Calculated properties

- TaAlBa$_{2}$O$_{6}$ (space group Fm$\bar{3}$m, cubic), W$_{Ta}$, 1/4 substitution: r2SCAN a-axis lattice constant 7.965 Å, ⟨d⟩ from the doped site to its 6 NNs 1.996 Å, relative change in volume per atom -0.337 %
- Ti$_{2}$WZr$_{2}$C$_{5}$ (space group R3m, rhombohedral), P$_{C}$ (next to 3 Ti and 3 W), 1/20 substitution: r2SCAN DOS near E$_{F}$ (about ±0.4 eV) 0.188 states/eV per atom